{"formula": "GaGe2Bi", "sg": "I-42d", "xc": "r2SCAN+rVV10", "total magnetic moment per atom [μB per atom]": 0.00}
{"formula": "Zr2N", "sg": "I4_1/amd", "xc": "r2SCAN meta-GGA", "total magnetic moment per atom [μB per atom]": 0.00}
{"formula": "Ga3AsS3", "sg": "R3m", "xc": "r2SCAN meta-GGA", "total magnetic moment per atom [μB per atom]": 0.00}
{"formula": "RhAl2Si", "sg": "P6_3/mmc", "xc": "r2SCAN meta-GGA", "total magnetic moment per atom [μB per atom]": 0.00}
{"formula": "Li2Mg5N4", "sg": "I-42m", "xc": "r2SCAN meta-GGA", "total magnetic moment per atom [μB per atom]": 0.00}
{"formula": "Sr23HgZr4O32", "sg": "Amm2", "xc": "r2SCAN meta-GGA", "total magnetic moment per atom [μB per atom]": 0.00}
{"formula": "Ti4N5", "sg": "Cmcm", "xc": "DFT (PBEsol)", "total magnetic moment per atom [μB per atom]": 0.00}
{"formula": "Cu4Mg7InAl4Se16", "sg": "P-4", "xc": "r2SCAN meta-GGA", "total magnetic moment per atom [μB per atom]": 0.00}
{"formula": "NiHf3S6", "sg": "Pnma", "xc": "r2SCAN meta-GGA", "total magnetic moment per atom [μB per atom]": 0.00}
{"formula": "Ra2CdO3", "sg": "Immm", "xc": "r2SCAN+rVV10", "total magnetic moment per atom [μB per atom]": 0.00}
{"formula": "Zr(TeO3)2", "sg": "P4_12_12", "xc": "r2SCAN meta-GGA", "total magnetic moment per atom [μB per atom]": 0.00}
{"formula": "Ca10Ti9H4O26", "sg": "Pm", "xc": "r2SCAN meta-GGA", "total magnetic moment per atom [μB per atom]": 0.00}
{"formula": "Au4SnS2F4", "sg": "P4/mnc", "xc": "r2SCAN+rVV10", "total magnetic moment per atom [μB per atom]": 0.00}
{"formula": "brannerite-type magnesium metavanadate", "xc": "r2SCAN+U", "total magnetic moment per atom [μB per atom]": 0.00}
{"formula": "Bi3Se4", "sg": "R-3m", "xc": "rev-vdW-DF2", "total magnetic moment per atom [μB per atom]": 0.00}
{"formula": "MnO(SeO4)", "sg": "C2/c", "xc": "r2SCAN+U+rVV10", "total magnetic moment per atom [μB per atom]": 0.00}
{"formula": "RbPt2IrSe6", "sg": "P-31m", "xc": "r2SCAN+rVV10", "total magnetic moment per atom [μB per atom]": 0.00}
{"formula": "BaPdS2", "sg": "Cmcm", "xc": "r2SCAN meta-GGA", "total magnetic moment per atom [μB per atom]": 0.00}
{"formula": "Cs2Cu6S5", "sg": "I4/mmm", "xc": "r2SCAN meta-GGA", "total magnetic moment per atom [μB per atom]": 0.00}
{"formula": "Zr2RuSb2", "sg": "Pn-3m", "xc": "r2SCAN meta-GGA", "total magnetic moment per atom [μB per atom]": 0.00}
{"formula": "Na2Yb9Sn3O4", "sg": "Cmmm", "xc": "r2SCAN+rVV10", "remark": "the magnetic order is undecided", "total magnetic moment per atom [μB per atom]": 0.01}
{"formula": "GdCuMg14Se16", "sg": "Fmm2", "xc": "r2SCAN meta-GGA", "remark": "the magnetic order is undecided", "total magnetic moment per atom [μB per atom]": 0.22}
{"formula": "diiron trioxide (Fe2O3)", "sg": "Cmc2_1", "observed": "Fe2O3 (γ): saturation moment per atom = 0.472 μB (4.2 K)", "xc": "r2SCAN+U", "total magnetic moment per atom [μB per atom]": 0.00}
{"formula": "dysprosium ferrite orthoferrite", "xc": "r2SCAN+U", "remark": "4f moments left out", "total magnetic moment per atom [μB per atom]": 0.00}